Computed values

## clean Ge(001)-2×1, reaction AsH3(g) → AsH2* + H* (dissociative adsorption; AsH2 goes to the Si atom and H to the Ge atom) at the two atoms of one dimer (bare Ge and bare Si), 2.56 nm² cell
transition-state theory on HSE06-D3(BJ)//r2SCAN+rVV10 results
remark: r2SCAN+rVV10 missed its lab check on barriers
log10 of the gas-surface reaction rate in s⁻¹ per free site at a reactant gas pressure of 1 Torr and 500 °C: 4.4
log10(k/s⁻¹) from the adsorbed state at 300 °C: 6.7
log10(k/s⁻¹) from the adsorbed state at 400 °C: 7.6
log10(k/s⁻¹) from the adsorbed state at 500 °C: 8.3

## clean Si(001)-2×1 at an in-plane strain of −1.5%, reaction Ge2H6(g) → GeH3* + GeH3* (dissociative adsorption; the two halves go to facing atoms of two dimer rows) at whichever two nearby dimer atoms give the lowest path (bare Si and bare Si), surface cell area 2.29 nm²
transition-state theory on r2SCAN+rVV10 results
remark: this method missed its lab check on barriers; a state with two lone dangling bonds may have a lower, spin-polarized form
log10 of the gas-surface reaction rate in s⁻¹ per free site at a reactant gas pressure of 1 Torr and 400 °C: 1.6
log10 of the gas-surface reaction rate in s⁻¹ per free site at a reactant gas pressure of 1 Torr and 600 °C: 1.7
log10 of the gas-surface reaction rate in s⁻¹ per free site at a reactant gas pressure of 1 Torr and 800 °C: 1.8
log10 of the gas-surface reaction rate in s⁻¹ per free site at a reactant gas pressure of 1 Torr and 1000 °C: 1.9
log10(k/s⁻¹) from the adsorbed state at 400 °C: 7.9
log10(k/s⁻¹) from the adsorbed state at 600 °C: 9.0